Crystal  Space group  System  Functional  Result
CaLa₂Ru (1 0 0)  C2/m  18.8 Å film  HSE06 hybrid DFT  average DOS within approximately ±0.2 eV of the Fermi level 0.544 states/eV per atom
CoNi₃Cu₂ (112̄0)  P3m1  4.9 Å film  HSE06 hybrid DFT  theoretical energy gap 0.00 eV